Simulation summary

When interstitial F in amorphous Ga2O3 (at a site where it rests at charge -1 as a fluoride ion, with F bonded to Ga at 1.89 Å, Ga at 1.97 Å, Fermi level at the conduction band minimum, against ½F2) is calculated with HISS (remark: a learned potential made the glass; not checked against measurements; one site in one model), the formation energy (charge -1) is -4.72 eV.
We ran DFT-r2SCAN on missing O atom near the interface of amorphous HfO₂ with amorphous Al₂O₃ (0.9 Å into the amorphous Al2O3 from interface 1, at a site bonded to 2 Al + 1 Hf, Fermi level at the VBM of amorphous HfO2, against O2 molecules) (remark: one site in one model; not checked against measurements) and found that its formation energy (charge +1) is 4.27 eV and its formation energy (charge 0) is 6.93 eV.
We ran optB88-vdW//rev-vdW-DF2 on SiHI₂ adsorbed on the O-precovered (12.9 nm⁻²), Si-terminated (112) surface of tetragonal WSi₂ (1.24 nm² cell) (remark: the same calculation in rev-vdW-DF2 missed its lab check on clean surfaces; the surface itself rearranges; may include a further rebuilding of the surface) and found that its formation energy (against HI(g), SiH4(g) and H2(g)) is -2.22 eV.
We ran DFT-HSE06 on an interstitial H defect in the near-interface region of model 2 of the SiO₂/Si(001) stack (7.0 Å into the Si from interface 2, bonded to 2 Si at charge +1, bonded to 1 Si at charge -1, Fermi level at the VBM of Si, against H2 molecules) (remark: one site in one model; its depth differs with its charge; not checked against measurements) and found that its formation energy (charge -1) is 2.37 eV.
We ran DFT-r2SCAN on interstitial C atom in the vicinity of the a-HfO₂/a-InGaZn₄O₇ interface (4.5 Å into the amorphous InGaZn4O7 from interface 2, bonded to 3 O at charge +4, bonded to 1 Ga + 2 O at charge +2, Fermi level at the VBM of amorphous InGaZn4O7, against graphite) (remark: one site in one model; not converged with the cell's size; not checked against measurements) and found that its formation energy (charge +4) is -4.12 eV and its formation energy (charge +2) is -1.68 eV.
We ran DFT-r2SCAN on a P vacancy near the interface of pseudomorphic In0.5Ga0.5P on GaAs(001) (0.7 Å into the In0.5Ga0.5P from interface 1, at a site bonded to 3 Ga + 1 In, Fermi level at the VBM of GaAs, against black P) (remark: one site in one model; not converged with the cell's size; not checked against measurements) and found that its formation energy (charge -1) is 3.54 eV and its formation energy (charge -2) is 4.53 eV.
When an H interstitial near the Al₂O₃/Al₀.₂₅Ga₀.₇₅N(0001) interface (5.0 Å into the Al0.25Ga0.75N from interface 2, the N face, (000-1), of Al0.25Ga0.75N against Al2O3, bonded to 1 N at charge +1, bonded to 2 Al + 1 Ga at charge -1, Fermi level at the VBM of Al0.25Ga0.75N, against H2 molecules) is calculated with DFT-r2SCAN (remark: one site in one model; not checked against measurements), the formation energy (charge +1) is -0.85 eV, the formation energy (charge 0) is 2.85 eV and the formation energy (charge -1) is 4.25 eV.
We ran HISS on interstitial H near the interface of nitrided SiO2 on Si0.75Ge0.25(110) strained to Si (5.1 Å into the amorphous SiO2 from interface 2, bonded to 1 O at charge +1, bonded to 1 Si at charge -1, Fermi level at the VBM of Si0.75Ge0.25, against H2 molecules) (remark: one site in one model; its depth differs with its charge; not checked against measurements) and found that its formation energy (charge +1) is 0.68 eV and its formation energy (charge -1) is 2.12 eV.
When interstitial O in amorphous In-Zn oxide (In:Zn = 1:3) (at a site where it rests at charge 0 as a peroxide ion, with O bonded to Zn at 1.98 Å, Zn at 2.00 Å, and O bonded to Zn at 1.99 Å, In at 2.14 Å, Fermi level at the conduction band minimum, against ½O2) is calculated with HISS (remark: a learned potential made the glass; not checked against measurements, and a related check on crystals missed; one site in one model; includes a lasting rearrangement of the glass), the formation energy (charge -2) is -1.17 eV.
When Hf(CH3O)(MeCp) adsorbed on Si-terminated HfSi(210) (axes b < c < a) is calculated with optB88-vdW//rev-vdW-DF2 (remark: the same calculation in rev-vdW-DF2 missed its lab check), the formation energy (against Hf(s), CH4(g), H2O(g) and H2(g)) is 3.26 eV.
We ran DFT-HSE06 on interstitial H near the interface of amorphous Al2O3 on ZnO(11-20) (2.7 Å into the amorphous Al2O3 from interface 1, bonded to 1 O at charge +1, bonded to 2 Al at charge -1, Fermi level at the VBM of ZnO, against H2 molecules) (remark: one site in one model; not converged with the cell's size; not checked against measurements) and found that its formation energy (charge +1) is -3.74 eV and its formation energy (charge 0) is 2.55 eV.
We ran HSE06 (relaxed in HSE06) on oxygen interstitial (O_i) in amorphous In-Ga oxide with In:Ga = 3:1 (mean over sites, Fermi level at the conduction band minimum, against ½O2) (remark: a learned potential made the glass; not checked against measurements, and a related check on crystals missed) and found that its formation energy (charge -2) is -0.40 eV.
When C2H5 adsorbed on Ru(0001) precovered with 1.3 PhEt per nm² (1.59 nm² cell, PhEt: ethylbenzene) is calculated with r²SCAN+rVV10//rev-vdW-DF2 (remark: the same calculation in rev-vdW-DF2 missed its lab check on clean surfaces), the formation energy (against CH4(g) and H2(g)) is 0.94 eV.
We ran optB88-vdW//rev-vdW-DF2 on CH3O adsorbed on Mo(110) precovered with 5.3 I per nm² (1.12 nm² cell) (remark: the same calculation in rev-vdW-DF2 missed its lab check on clean surfaces; the layer rearranges into a higher form than its reference, and a lower one may exist) and found that its formation energy (against CH4(g), H2O(g) and H2(g)) is -0.17 eV and its change in adsorption energy from the clean surface (positive if weaker) is 0.46 eV.
When SiH₃SiH₂ on CoSi(100) with mixed Co/Si termination and an iPr-amd precoverage of 1.3 per nm² (1.56 nm² cell, iPr-amd: N,N'-diisopropylacetamidinate) is calculated with optB88-vdW//rev-vdW-DF2 (remark: the same calculation in rev-vdW-DF2 missed its lab check on clean surfaces), the formation energy (against SiH4(g) and H2(g)) is -2.26 eV.
When CHCHCHC on O/Ir(111) at an O precoverage of 5.8 atoms/nm² (1.03 nm² cell) is calculated with rev-vdW-DF2 (remark: this method missed its lab check on clean surfaces), the formation energy (against CH4(g) and H2(g)) is 4.18 eV and the change in adsorption energy from the clean surface (positive if weaker) is 0.64 eV.
When CH₃N adsorbed on Al/Cu-terminated θ-CuAl₂ (101) slab is calculated with RPBE//rev-vdW-DF2 (remark: the same calculation in rev-vdW-DF2 missed its lab check), the formation energy (against CH4(g), NH3(g) and H2(g)) is 0.89 eV.
We ran rev-vdW-DF2 on Zr(CH3C(CH2)CH3)CpCl2 adsorbed on Al-terminated D023-ZrAl3(110) (remark: this method missed its lab check; a bond is so stretched that an adsorbate may be little more than its pieces; some starts fell apart, so it may be short-lived) and found that its formation energy (against Zr(s), CH4(g), HCl(g) and H2(g)) is 3.36 eV.
We ran DFT-HSE06 on N_O defect near the interface between amorphous Al₂O₃ and the amorphous InGa₃Zn₂O₈ beneath it (6.3 Å into the amorphous InGa3Zn2O8 from interface 1, at a site bonded to 1 Ga + 2 In + 1 Zn, Fermi level at the VBM of amorphous InGa3Zn2O8, against N2 molecules and O2 molecules) (remark: one site in one model; includes a wider rearrangement of the stack; its depth differs with its charge; not checked against measurements) and found that its formation energy (charge +2) is 0.31 eV.
We ran optB88-vdW//rev-vdW-DF2 on Al(CH₃)₂ on the Al/Rh-terminated (110) surface of RhAl at an initial CH₃ coverage of 7.9 nm⁻² (1.01 nm² cell) (remark: the same calculation in rev-vdW-DF2 missed its lab check on clean surfaces) and found that its formation energy (against Al(s), CH4(g) and H2(g)) is 1.03 eV and its change in adsorption energy from the clean surface (positive if weaker) is 1.23 eV.
We ran optB88-vdW//rev-vdW-DF2 on SiH₃SiH₂SiH₂ on Si-terminated NbSi₂(101̄2) with 16.9 Nb atoms per nm² preadsorbed (1.53 nm² cell) (remark: the same calculation in rev-vdW-DF2 missed its lab check on clean surfaces; the surface itself rearranges; the layer rearranges into a lower form than its reference; an adsorbed state may be short-lived; the layer is metastable) and found that its formation energy (against SiH4(g) and H2(g)) is -3.77 eV.
We ran optB88-vdW//rev-vdW-DF2 on CoH(PF₃)₂ on the mixed cobalt/silicon-terminated CoSi₂ (110) surface (remark: the same calculation in rev-vdW-DF2 missed its lab check) and found that its formation energy (against Co(s), HF(g), PH3(g) and H2(g)) is -5.67 eV.
When a Ga-site vacancy close to the HfO₂/GaN(0001) interface (4.2 Å into the GaN from interface 2, the N face, (000-1), of GaN against HfO2, at a site bonded to 4 N, Fermi level at the VBM of GaN, against α-Ga) is calculated with DFT-HSE06 (remark: one site in one model; the defect moves or rebonds away from this site; includes a wider rearrangement of the stack; a hybrid's energy for a metal is a doubtful reference; not checked against measurements), the formation energy (charge +3) is 3.68 eV.
When interstitial O near the interface of amorphous Al2O3 on amorphous InGaZn4O7 (1.4 Å into the amorphous Al2O3 from interface 2, bonded to 2 Al + 1 In at charge +1, bonded to 2 Al + 1 In at charge -2, Fermi level at the VBM of amorphous InGaZn4O7, against O2 molecules) is calculated with DFT-r2SCAN (remark: one site in one model; the defect moves or rebonds away from this site; not checked against measurements), the formation energy (charge -2) is 2.15 eV.
We ran r²SCAN+rVV10//rev-vdW-DF2 on H adatom on mixed-terminated (Ru/Si) CsCl-type RuSi(110) in the presence of 6.2 adsorbed N per nm² (0.97 nm² cell) (remark: the same calculation in rev-vdW-DF2 missed its lab check on clean surfaces; the surface itself rearranges) and found that its formation energy (against H2(g)) is -0.23 eV and its change in adsorption energy from the clean surface (positive if weaker) is 0.05 eV.
We ran HISS on an As vacancy near the interface of Al2O3 on As-terminated In0.5Ga0.5As(001) (3.8 Å into the In0.5Ga0.5As from interface 1, the upper As-terminated (001) face of In0.5Ga0.5As against Al2O3, at a site bonded to 2 Ga + 2 In, Fermi level at the VBM of In0.5Ga0.5As, against grey As) (remark: one site in one model; not checked against measurements) and found that its formation energy (charge +3) is 2.54 eV and its formation energy (charge +2) is 2.78 eV.
When Si on C's site near the interface of SiO2 on the polar faces of 4H-SiC (model 3) (6.4 Å into the 4H-SiC from interface 1, the Si face, (0001), of 4H-SiC against SiO2, at a site bonded to 4 Si, Fermi level at the VBM of 4H-SiC, against Si and graphite) is calculated with HISS (remark: one site in one model; not checked against measurements), the formation energy (charge +2) is 3.87 eV, the formation energy (charge +1) is 3.72 eV and the formation energy (charge 0) is 4.24 eV.
We ran HISS on an O vacancy in amorphous In-Ti oxide (In:Ti = 5:1) (mean over sites, Fermi level at the conduction band minimum, against ½O2) (remark: a learned potential made the glass; not checked against measurements; single trapped electrons weren't searched, and may be lower in hybrids; some of its traps are shallow in r2SCAN, and may ionise in a larger cell) and found that its formation energy (charge 0) is 3.88 eV.
When CoCl on the Al/Co-terminated (110) surface of CoAl at an initial CH₃ coverage of 6.6 nm⁻² (0.91 nm² cell) is calculated with rev-vdW-DF2 (remark: this method missed its lab check on clean surfaces), the formation energy (against Co(s), HCl(g) and H2(g)) is 0.03 eV.
We ran DFT-r2SCAN on an O vacancy in amorphous In-W oxide (In:W = 14:1) (mean over sites, Fermi level at the conduction band minimum, against ½O2) (remark: a learned potential made the glass; not checked against measurements; single trapped electrons weren't searched, and may be lower in hybrids; some of its traps are shallow in r2SCAN, and may ionise in a larger cell; at some sites another trap is over 1 eV lower) and found that its formation energy (charge 0) is 3.63 eV.
We ran optB88-vdW//rev-vdW-DF2 on SiH2Cl adsorbed on Si-terminated C54-TiSi2(111) precovered with 4.4 CH3CH(CH3)O per nm² (1.36 nm² cell) (remark: the same calculation in rev-vdW-DF2 missed its lab check on clean surfaces; the surface itself rearranges; the layer rearranges into a higher form than its reference, and a lower one may exist; the layer has a lower arrangement that the search missed; the search may have missed a lower arrangement of the layer) and found that its formation energy (against SiH4(g), HCl(g) and H2(g)) is -0.27 eV and its change in adsorption energy from the clean surface (positive if weaker) is 1.07 eV.
We ran r²SCAN+rVV10//rev-vdW-DF2 on cyclo[C(O)CCH2CH2CHCCH2CH2] adsorbed on Pt(111) (remark: the same calculation in rev-vdW-DF2 missed its lab check) and found that its formation energy (against H2O(g), CH4(g) and H2(g)) is 8.26 eV.